First-principles data

## β-gallium sesquioxide, Fe_Ga–Mg_Ga complex, q = +1, S = 3/2, 6-fold and 6-fold coordinated Ga sites with mean O–Ga distances of 2.00 and 2.00 Å, approximate C1 symmetry
r2SCAN on HSE06 geometries results
remark: the ground state is unsure
N↑ − N↓ summed over all Fe atoms: 2.49 electrons
N↑ − N↓ summed over all Ga atoms: 0.02 electrons
N↑ − N↓ summed over all Mg atoms: 0.01 electrons
N↑ − N↓ summed over all O atoms: 0.48 electrons

## boron nitride (BN) (F-43m), C_B–O_N complex, charge -1, spin 1/2, about Cs symmetry, nucleus: B with 1 O at 1.52 Å, 2 N at 1.57 Å and 1 C at 1.58 Å, 1.58 Å from the atom with the most spin
DD-PBE0 on HSE06 geometries results
isotropic ¹¹B hyperfine coupling constant: -13.9 MHz
¹¹B anisotropic hyperfine constant b (A∥ = a + 2b): -1.50 MHz
nuclear quadrupole coupling constant of ¹¹B: -1.66 MHz
atomic spin population (Voronoi partitioning): -0.004 electrons